First-principles data

RbCaCO3F (space group P-6m2, No. 187)
functional: HSE
computed electronic band gap: 6.13 eV